Simulation summary

Task: estimate the WC result for a selenium-for-phosphorus substitution (next to 4 In) in tetragonal AlIn4P4Sb in #119 (substitution level 1/12) (remark: doubtful: it includes the strain energy of another functional's geometry).
Answer: substitution energy 0.14 eV

Q: What does GGA-PBEsol give for rhombohedral CuAuPt2 in #166 (remark: without LO-TO splitting)?
A: The highest Γ-point phonon frequency is 247 cm^-1.

Q: What does DFT-LDA give for a sodium-for-aluminum substitution in sodalite-type Al6Ca4O13 (substitution level 1/12)?
A: The total magnetization of the cell is 2 μB and the max. atomic spin moment ms is 0.335 μB.

Task: estimate the r2SCAN+rVV10 result for a neutral Ni-on-Sc antisite (next to 12 Ni and 4 Sc) in Sc3Ni8In in R3m (36-atom cell, from the pure elements) (remark: doubtful: it includes the strain energy of another functional's geometry).
Answer: formation energy E_f 1.33 eV

Task: estimate the HSE result for the (100) surface plane of orthorhombic CoHf3Ge2 in #62 (t_film = 5.3 Å).
Answer: electronic DOS in a window of about ±0.2 eV centered on the Fermi energy 0.503 states/eV per atom

Task: estimate the r²SCAN result for the (010) surface plane of monoclinic B4PAs2Sb in #8 (t_film = 3.4 Å).
Answer: theoretical minimum vertical band gap 1.655 eV

Q: What does GGA-PBEsol give for the (110) surface of AuNiSb in F-43m (6.4 Å film) (remark: doubtful)?
A: The electronic DOS in a window of about ±0.2 eV centered on the Fermi energy is 0.578 states/eV per atom.

Q: What does HISS give for the (100) surface plane of tetragonal ZrYAs in #139 (t_film = 6.1 Å)?
A: The theoretical VBM–CBM gap is 0.00 eV.